## adsorbate-free TiC(100), ordered monolayer of the phosphonic acid C4H11O3P (R-PO(OH)2 → RPO3H* + ½ H2, R = butyl), 4.29 molecules per nm², 2 per cell
rev-vdW-DF2 results
remark: this kind of calculation missed its lab check; such changes were mostly too negative
change in work function on coating: -0.22 eV